Within r2SCAN meta-GGA, BiTiSe2 (#15) is found to have a K0 of 57 GPa. BaMgPdSn2 (#129) was studied in r2SCAN meta-GGA, where its K0 equals 56 GPa. Sr3Ni2Rh7 (#166) was studied in r2SCAN meta-GGA, where its K0 equals 127 GPa. Within r2SCAN meta-GGA, MnFe14Co (#65) is found to have a K0 of 170 GPa. Within r2SCAN+U, double perovskite La2CoMnO6 (#14) is found to have a K0 of 165 GPa. Ca3Rh2Ag (P4/mmm) was studied in r2SCAN meta-GGA, where its K0 equals 59 GPa. Within r2SCAN meta-GGA, Pt5AlSb (#123) is found to have a K0 of 204 GPa. Fe3Si (#194) was studied in r2SCAN meta-GGA, where its K0 equals 168 GPa.